DFT results

1. stannite-type Cu2HgSiTe4, +3% biaxial strain in the (110) plane: r²SCAN ΔE vs. the undeformed cell 14.93 meV atom⁻¹, average in-plane normal stress (+ tensile, − compressive) 2.748 GPa